Within G₀W₀@r2SCAN, Y₃Se₃S in I4₁32 (start: r²SCAN) is found to have a quasiparticle renormalization factor Z at E_F from G₀W₀ on top of r²SCAN of 0.68, a band narrowing at E_F from r2SCAN to G0W0 of -5 % and a r2SCAN+G0W0 occupied QP bandwidth of 0.96 eV.
Within G₀W₀@r2SCAN, Ni₄Sc₃Si₄ in Immm (start: r²SCAN) is found to have a quasiparticle renormalization factor Z at E_F from G₀W₀ on top of r²SCAN of 0.66, a band narrowing at E_F from r2SCAN to G0W0 of 3 % and a r2SCAN+G0W0 occupied QP bandwidth of 6.63 eV.
La2MgN2 in I4/mmm (start: r²SCAN) was studied in G₀W₀@r2SCAN, where its quasiparticle renormalization factor Z at E_F from G₀W₀ on top of r²SCAN equals 0.67, its band narrowing at E_F from r2SCAN to G0W0 equals -11 % and its r2SCAN+G0W0 occupied QP bandwidth equals 4.72 eV.
Bi₂SrLi₂ in P4/nmm (start: r²SCAN) was studied in G₀W₀@r2SCAN, where its quasiparticle renormalization factor Z at E_F from G₀W₀ on top of r²SCAN equals 0.75, its band narrowing at E_F from r2SCAN to G0W0 equals -9 % and its r2SCAN+G0W0 occupied QP bandwidth equals 4.68 eV.
Within G₀W₀@r2SCAN, BaSrNbSiO6 in F-43m (start: r²SCAN) is found to have a quasiparticle renormalization factor Z at E_F from G₀W₀ on top of r²SCAN of 0.48, a band narrowing at E_F from r2SCAN to G0W0 of 18 % and a r2SCAN+G0W0 occupied QP bandwidth of 0.51 eV.
atokite (SnPd₃) (start: r²SCAN) was studied in G₀W₀@r2SCAN, where its quasiparticle renormalization factor Z at E_F from G₀W₀ on top of r²SCAN equals 0.70, its band narrowing at E_F from r2SCAN to G0W0 equals 3 % and its r2SCAN+G0W0 occupied QP bandwidth equals 6.60 eV.